{"compound": "amorphous hydrogenated silicon carbonitride (a-SiCN:H) containing 39 at.% hydrogen (Si36N22C28H54 model)", "system": "reaction Si-CH3 + CH3OH → Si-OCH3 + CH4 of one molecule with one Si-CH3 bond, one site picked for a low product, d(Si–C) = 1.86 Å, CN(attacked Si) = 1 H + 2 N + 1 C, CN(leaving C) = 3 H + 1 Si, angles at C = 105°, 107° and 120° to this bond", "method": "transition-state theory on r2SCAN+rVV10", "remark": "not checked against measurements; the glass is a bond-switching model; no tunnelling or back reaction", "lg A at 25 °C (prefactor A in s⁻¹, incl. ZPVE contribution)": 14.2, "decadic logarithm of the rate coefficient in s⁻¹ for a molecule in the site neighbouring the bond at 400 °C": -5.5, "log10(r/s⁻¹) for the per-bond rate r at 400 °C and an equilibrium gas pressure of 1 bar": -11.7, "lg A at 400 °C (prefactor A in s⁻¹, incl. ZPVE contribution)": 13.1, "decadic logarithm of the rate coefficient in s⁻¹ for a molecule in the site neighbouring the bond at 900 °C": 2.1, "log10(r/s⁻¹) for the per-bond rate r at 900 °C and an equilibrium gas pressure of 1 bar": -4.9}